transition-state theory on r2SCAN+rVV10 gives the etch step (*O)3Si(CH3) + HF(g) + H2O(g) → (*O)3SiF + CH4(g) + H2O(g) (HF replacing CH3, with H2O as the proton's relay) on α-cristobalite SiO2(101) with 4.9 Si-CH3 per nm² (1.63 nm² cell) (remark: this method missed its lab check on barriers) a log₁₀ of the surface reaction rate constant k (s⁻¹) from the adsorbed state at 25 °C of -20.5, a log₁₀ of the surface reaction rate constant k (s⁻¹) from the adsorbed state at 250 °C of -7.0 and a log₁₀ of the surface reaction rate constant k (s⁻¹) from the adsorbed state at 600 °C of 0.1.